Simulation summary

formula; symmetry; method; remark; mixing enthalpy with respect to Ibam LiAg3O2 and Ibam CuAg3O2 [meV per atom]
LiCuAg6O4; I222; DFT-PBE; doubtful: the cell and its end members may not have kept one structure; 5.937